Calculated properties

PBE predicts that Zr$_2$PbSnO$_6$ [Pmm2, No. 25] (-0.75% [010] uniaxial strain) has a longest Zr bond length in the first coordination shell of 2.419 Å and a mean transverse strain ε$_{trans}$ of 0.310 %.